crystal & space group & case & theory & result \\
\hline
monoclinic Zn$_{3}$Al & #12 & - & HISS & volume 15.5 Å³/atom \\
HfAu4 & I4/m & +1% uniaxial strain along [001] & PET-OMat-S (machine-learned potential) & lowest optical phonon at the zone centre (negative if imaginary) 68.60 cm⁻¹ \\
orthorhombic YAu & #63 & - & SCAN+rVV10 & density of states within about 0.2 eV of the Fermi level 0.687 states/eV per atom; mean Fermi velocity 3.913 10⁵ m/s \\
L12 VPd$_{3}$ & - & - & rev-vdW-DF2 & net magnetic moment 0.30 μB/atom \\